First-principles data

Ti2Ru (space group #63), neutral titanium antisite on the ruthenium site, supercell of 36 atoms, under titanium-rich conditions / mBEEF (remark: doubtful: it includes the strain energy of another functional's geometry) / energy of formation 0.54 eV